Calculated properties

[r²SCAN] Si (Fd-3m, cubic), ordered alloy with As on 1 of 16 Si sites, Si15As (F-43m), uncharged cell, pure shear stress on (111) along [11-2], other stresses zero: distance between the Si-Si neighbours that the load stretches most (at 36.7% shear strain) = 2.422 Å, distance between the Si-Si neighbours that the load stretches most (at 38.5% shear strain) = 2.426 Å, distance between the Si-Si neighbours that the load stretches most (at 42% shear strain) = 2.433 Å, distance between the Si-Si neighbours that the load stretches most (at 45.5% shear strain) = 2.440 Å, distance between the Si-Si neighbours that the load stretches most (at 49% shear strain) = 2.447 Å